Simulation summary

harmonic transition-state theory on optB88-vdW//rev-vdW-DF2 gives the elementary step Mo(CH₂CHCH₂)* + * → Mo(CH₂CCH₂)* + H* on Mo(321) (remark: the same calculation in rev-vdW-DF2 missed its lab check on barriers) a log10 k_fwd (s⁻¹) at 200 °C of 5.3, a log10 k_fwd (s⁻¹) at 300 °C of 6.6, a log10 k_fwd (s⁻¹) at 400 °C of 7.6 and a log10 of the reverse rate coefficient in s⁻¹ per surface site at 300 °C, for unit coverages of the reacting species of 4.1.